Calculated properties

| formula | symmetry | theory | result |
|---|---|---|---|
| Ti$_8$LiPtCu$_2$ | C2/m, No. 12 | r2SCAN+SOC | mean density of states in a window of roughly ±0.4 eV centred on E$_F$ 0.716 states/eV per atom; formation energy referenced to the Cmmm phases of Ti$_4$LiCu and Ti$_4$PtCu 1.287 meV atom⁻¹ |
| HfPd$_3$Zn$_2$ | P4/mmm, No. 123 | r2SCAN | mean density of states in a window of roughly ±0.4 eV centred on E$_F$ 0.401 states/eV per atom; highest Γ-point phonon frequency of the simulation cell 196.0 1/cm |
| Pd$_3$CuAg$_2$ | P$\bar{3}$m1, No. 164 | PBEsol | mean density of states in a window of roughly ±0.4 eV centred on E$_F$ 1.020 states/eV per atom; Hill-averaged shear modulus G$_H$ 32.30 GPa; E$_{VRH}$ 90.85 GPa; highest Γ-point phonon frequency of the simulation cell 211.7 1/cm; formation energy referenced to the Pm$\bar{3}$m phases of PdCu and PdAg 38.60 meV atom⁻¹; Hill-averaged Poisson ratio 0.406 |
| ordered PbSe$_{0.75}$S$_{1.25}$ | Cm, No. 8 | PBEsol | mean density of states in a window of roughly ±0.4 eV centred on E$_F$ 0.451 states/eV per atom; highest Γ-point phonon frequency of the simulation cell 250.9 1/cm; formation energy referenced to the Fd$\bar{3}$m phases of PbS$_2$ and PbSe$_2$ 2.127 meV atom⁻¹ |
| ZrCu$_2$Ge$_2$ | Fmmm, No. 69 | r2SCAN+SOC | mean density of states in a window of roughly ±0.4 eV centred on E$_F$ 0.306 states/eV per atom |
| HfTa2V3C6 | P4/mmm | r2SCAN | mean density of states in a window of roughly ±0.4 eV centred on E$_F$ 0.483 states/eV per atom |
| Sr$_3$Zn | P4/mmm, No. 123 | HSE06 | mean density of states in a window of roughly ±0.4 eV centred on E$_F$ 0.858 states/eV per atom |
| Pt$_3$S$_8$ | R$\bar{3}$, No. 148 | M11-L | mean density of states in a window of roughly ±0.4 eV centred on E$_F$ 0.454 states/eV per atom |
| Ta$_2$VCo | Immm, No. 71 | optB86b-vdW | mean density of states in a window of roughly ±0.4 eV centred on E$_F$ 1.012 states/eV per atom; spin polarization near E$_F$ 9.89 %; largest single-site spin moment (m$_{max}$) 0.513 μ_B |
| NbSn$_3$S$_8$ | P$\bar{3}$m1, No. 164 | HISS | mean density of states in a window of roughly ±0.4 eV centred on E$_F$ 0.250 states/eV per atom |
| BaCa$_4$Mg | P4/mmm, No. 123 | WC | mean density of states in a window of roughly ±0.4 eV centred on E$_F$ 1.173 states/eV per atom |
| MgInZr8Cu2 | I4/mmm | PBEsol | mean density of states in a window of roughly ±0.4 eV centred on E$_F$ 0.832 states/eV per atom |